Calculated properties

When the AlCu4Ti2W(010) surface [P2_1/m] (film 6.7 angstroms in thickness) is calculated with PET-OMat-S (machine-learned potential), the surface energy is 1.90 J/m2.

We ran HSE on the (100) surface of CdZn4S3Te2 [Imm2] (8.1 Å film) and found that its mean distance to the nearest neighbour is 2.392 Å, its distance between the film's outermost nuclei is 7.493 Å and its shortest distance between two atoms is 2.286 Å.

When the MoW5(110) surface [P4/mmm] (film 4.5 angstroms in thickness) is calculated with r²SCAN, the calculated band gap is 0.00 eV.

When P substituting for Se (site 5 of 5) in Hf4ZrS5Se5 [Cm] (1 in 10) is calculated with PET-MAD-S 1.6+D3(BJ) (machine-learned potential), the substitution energy is 1.97 eV.